DFT results

| Compound | Symmetry | Theory | Energy of the lowest direct exciton by G0W0 and the Bethe-Salpeter equation [eV] | Calculated binding energy of the exciton that the optical gap counts [eV] |
|---|---|---|---|---|
| YIn(BO3)2 | #148 | G0W0 with the Bethe-Salpeter equation (from r2SCAN) | 6.62 | 0.61 |
| PbSb2O6-type SrSb2O6 | #162 | G0W0 with the Bethe-Salpeter equation (from r2SCAN) | 5.36 | 0.58 |